Task: estimate the HISS + one-dimensional multiphonon theory with HSE06 coupling result for the point defect B(i) in monoclinic hafnium(IV) oxide [P2_1/c] (overall spin moment 0 μB when the defect charge is +3, 1 μB when it is +2, metastable arrangement when it is +2) (remark: one charge is never the lowest (negative U); from an extrapolated curve; near or past the s-wave limit, so it only shows fast capture; such values missed their lab check badly, and real capture can be far faster).
Answer: electron capture cross section by direct multiphonon emission at 300 K for the defect in charge state +3 1.4e-12 cm²

Q: What does r²SCAN + one-dimensional multiphonon theory with HSE06 coupling give for the point defect N(i) in monoclinic InGaZnO4 (indium gallium zinc oxide) [P2/m] (cation-ordered structure, total magnetic moment 2 μB for q = +1 and 1 μB for q = 0, metastable configuration at q = +1) (remark: one charge is never the lowest (negative U); other routes probably dominate; such values missed their lab check badly, and real capture can be far faster)?
A: The electron capture cross section by direct multiphonon emission at 300 K for the defect in charge state +1 is 2.3e-15 cm² and the direct MPE hole capture cross section at 300 K (initial charge 0) is 7.9e-18 cm².

Q: What does HSE06 + one-dimensional multiphonon theory give for interstitial C in beta-Si3N4 [P63/m] (net spin 1 μB at charge -1 and 0 μB at charge -2, in a metastable form at charge -2) (remark: one vibration describes it poorly; from an extrapolated curve; other routes probably dominate; depends on where the coupling is taken; such values missed their lab check badly, and real capture can be far faster)?
A: The direct MPE hole capture cross section at 300 K (initial charge -2) is 2.3e-21 cm², the direct MPE hole capture cross section at 150 K (initial charge -2) is 8.4e-22 cm², the direct MPE hole capture cross section at 450 K (initial charge -2) is 8.5e-21 cm², the hole capture coefficient Cp at 300 K by direct multiphonon capture, initial charge state -2 is 2.7e-14 cm³/s and the Ea of the hole-capture cross-section σp(T) around 300 K (initial charge state q = -2) is 0.06 eV.